Simulation summary

PBEsol run on Mn2BaPAs (space group I4mm, #107) finished: V/N = 18.5 Å³ per atom